{"formula": "SrLaAgSe3", "sg": "Cmcm", "xc": "r2SCAN+rVV10", "electron DOS mass mde [m_0]": 1.0, "conduction-band effective DOS at 300 K [cm^-3]": 2.6e+19, "energy offset of the second conduction band from the first [eV]": 0.16, "hole effective mass [m_0]": 1.1, "mdh* [m_0]": 1.2, "effective density of states at the valence band edge at 300 K [cm^-3]": 3.4e+19}
{"formula": "Ra2PuN3", "sg": "Cmcm, #63", "xc": "r²SCAN", "electron DOS mass mde [m_0]": 0.92, "conduction-band effective DOS at 300 K [cm^-3]": 2.2e+19, "energy separation to the next conduction band of the same spin [eV]": 0.00, "hole effective mass [m_0]": 1.2, "mdh* [m_0]": 1.2, "effective density of states at the valence band edge at 300 K [cm^-3]": 3.5e+19}